Calculated properties

Q: What does r2SCAN meta-GGA give for Mo substituting for W in ZrW4O12 (I4/mmm) (1 in 8)?
A: The lattice constant a is 7.625 Å, the lattice constant c is 7.316 Å, the mean distance from the doped site to its 6 nearest neighbours is 1.960 Å and the change in volume per atom is -0.061 %.

Task: estimate the r2SCAN meta-GGA result for a neutral O vacancy (site 1 of 2) in Nb2VO6 (P42/mnm) (36-atom cell) (remark: not the ground state).
Answer: mean outward shift of the defect site's first shell of neighbours -0.003 Å and largest shift of a host atom 0.076 Å

Q: What does DFT (PBEsol) give for CaIrGaSn (Cmc21)?
A: The bulk modulus is 80 GPa.

Q: What does HSE06 hybrid DFT give for phosphorus at the arsenic position (P_As) (3-fold site) in Ba2PtAs2 (C2/m) (site fraction 1/12)?
A: The density of states within about 0.4 eV of the Fermi level is 0.308 states/eV per atom.

Task: estimate the HSE06 hybrid DFT result for a sheet of CrSb3S8 (R-3m) (2 layers).
Answer: magnetic moment 0.15 μB per atom

Q: What does r2SCAN meta-GGA give for the (10-10) facet of TaMnGe (P-62m) (d_slab = 5.6 Å)?
A: The theoretical band gap is 0.00 eV.

Task: estimate the HISS result for Ga2AlN2P (P63mc).
Answer: density of states within about 0.4 eV of the Fermi level 0.015 states/eV per atom

Q: What does SOGGA give for silicon at the germanium position (Si_Ge) in spinel GeCu2O4 (I41/amd) (site fraction 1/4)?
A: The substitution energy is -3.01 eV.